DFT results

crystal & symmetry & functional & permittivity at 633 nm (ε1) & permittivity at 633 nm (ε2) \\
\hline
LaNi & Pnma & r2SCAN meta-GGA & -2.2 & 26 \\
HfTa4Nb2 & Ama2 & r2SCAN meta-GGA & -9.6 & 29 \\
calcium lanthanum yttrium sulfide (Ca$_2$LaYS$_4$) & P2/m, monoclinic & r2SCAN meta-GGA & 0.08 & 1.4 \\
Ac2RhBr & R-3m & r²SCAN+rVV10 & 3.9 & 9.2 \\
intermetallic Ta$_3$MoCo$_2$ & Fmm2, orthorhombic & r2SCAN meta-GGA & 0.42 & 31 \\
intermetallic Pd$_7$Zn & I4/mmm, tetragonal & r2SCAN meta-GGA & -14 & 19 \\
intermetallic CuZn$_{15}$ & P$\bar{6}$m2, hexagonal & r2SCAN meta-GGA & -19 & 54 \\
Mg2AgGa7 & P-4m2 & r2SCAN meta-GGA & -11 & 38 \\
intermetallic Li$_7$In$_2$ & P$\bar{3}$m1, trigonal & r2SCAN meta-GGA & -10 & 4.1 \\
Ti2PtZn2 & I4/mmm & r2SCAN meta-GGA & 1.3 & 21 \\
intermetallic Sc$_3$Ni$_7$Al$_2$ & R$\bar{3}$m, rhombohedral & r2SCAN meta-GGA & -8.0 & 16 \\
intermetallic DyMgPd & P$\bar{6}$2m, hexagonal & r2SCAN meta-GGA & -8.3 & 15 \\